With DFT (r2SCAN), we obtain for Zn_Sn in cubic Nb6IrSn [Pm-3, no. 200] (1 in 4) a substitution energy E_sub of 0.2 eV.